Calculated properties

According to r2SCAN+rVV10, AlMe3 adsorbed on hydroxylated bixbyite Y2O3(111), with 3.1 bridging OH per nm² (molecularly adsorbed at 0.52 per nm²) has a shortest bond from adsorbate C to surface Y of 2.84 Å, a shortest bond from adsorbate Al to surface O of 1.80 Å and a largest change in Al-C bond length on adsorption of 0.101 Å.